hawleyite (cadmium monosulfide) was studied in GW (G0W0@LDA), where its theoretical E$_{gap}$ equals 2.1 eV. When CdS (F-43m) is measured, the band gap is 2.42 eV (sphalerite, 298 K).